Computed values

| compound | system | functional | remark | molecular adsorption energy (negative if bound) [eV] |
|---|---|---|---|---|
| pristine W(110) | Mo(C6H6)2 adsorbed on a full inhibitor layer of acetic acid (bound by AcOH → C2H3O2* + ½ H2; 7.4 per nm²), 1.48 nm² cell | optB88-vdW//r2SCAN+rVV10 | not checked against measurements; a structure isn't fully relaxed | -0.53 |
| a-SiO2 with 4.1 F/nm² | tricarbonyl(trimethylenemethane)ruthenium adsorbed, 1.45 nm² cell | HSE06-D3(BJ)//r2SCAN+rVV10 | not checked against measurements; one patch of a glass that a learned potential made; the slab has a lower form | -0.78 |
| amorphous Si3N4 surface with 4.3 NH2 nm⁻² and 4.3 NH nm⁻² | bis(tert-butylimido)bis(dimethylamido)molybdenum adsorbed on a full inhibitor layer of acetylacetone (enol) (bound by Hacac + NH2* → C5H7O2* + NH3; 3.4 per nm²), 1.16 nm² cell | rev-vdW-DF2//r2SCAN+rVV10 | not checked against measurements; crowded by its periodic images; one patch of a glass that a learned potential made; the slab has a lower form | -0.78 |
| non-crystalline HfO2 with 6.7 surface OH groups per square nanometer | (cyclopentadienyl)tris(dimethylamido)hafnium adsorbed on a full inhibitor layer of hexanethiol (bound by HexSH + OH* → C6H13S* + H2O; 4.2 per nm²), 1.19 nm² cell | HSE06-D3(BJ)//r2SCAN+rVV10 | not checked against measurements; one patch of a glass that a learned potential made | -0.71 |
| pristine Ru(0001) | tetrakis(dimethylamido)hafnium adsorbed on a full inhibitor layer of (dimethylamino)trimethylsilane (bound by SiMe3(NMe2) → SiC5H14N* + ½ H2; 1.9 per nm²), less one molecule per cell,, 1.57 nm² cell | r2SCAN+rVV10 | not checked against measurements | -2.22 |
| pristine Co(0001) | ethanol adsorbed, 0.84 nm² cell | rev-vdW-DF2//r2SCAN+rVV10 | this method missed its lab check on desorption | -0.63 |
| H/O/TiN(111) with a full O layer on the next-layer N sites and an H:O ratio of 1:3, H sitting on O | MoF6 adsorbed, 0.93 nm² cell | r2SCAN+rVV10 | not checked against measurements; includes a rearrangement of the surface | -2.12 |
| non-crystalline Al2O3 with 7.2 surface OH groups per square nanometer | 1,2,4-triazole adsorbed, 1.11 nm² cell | HSE06-D3(BJ)//r2SCAN+rVV10 | not checked against measurements; includes a surface proton's move; one patch of a glass that a learned potential made; the slab has a lower form | -1.58 |
| pristine Cu(111) | isopropoxodimethylaluminium adsorbed, 0.88 nm² cell | rev-vdW-DF2//r2SCAN+rVV10 | this method missed its lab check on desorption | -1.14 |